nickel monoaluminide (NiAl) [No. 221], random substitution of aluminum by tungsten, 6% of Al sites, equivalent to 2.8 per 100 total lattice sites
functional: GGA-PBEsol
minimum interatomic distance r_min for W-W pairs: 2.50 Å
smallest separation between any tungsten atom and its nearest aluminum neighbour: 2.84 Å
smallest separation between any tungsten atom and its nearest nickel neighbour: 2.40 Å
minimum interatomic distance r_min for Al-Al pairs: 2.80 Å
smallest separation between any aluminum atom and its nearest nickel neighbour: 2.38 Å
minimum interatomic distance r_min for Ni-Ni pairs: 2.74 Å

copper dialuminide (CuAl₂) [No. 140], random substitution of aluminum by tungsten, 18% of Al sites, equivalent to 11.9 per 100 total lattice sites
functional: GGA-PBEsol
remark: a cell changed shape, which a film might not allow
minimum interatomic distance r_min for W-W pairs: 2.40 Å
smallest separation between any tungsten atom and its nearest copper neighbour: 2.53 Å
smallest separation between any tungsten atom and its nearest aluminum neighbour: 2.52 Å
minimum interatomic distance r_min for Cu-Cu pairs: 2.31 Å
smallest separation between any copper atom and its nearest aluminum neighbour: 2.36 Å
minimum interatomic distance r_min for Al-Al pairs: 2.56 Å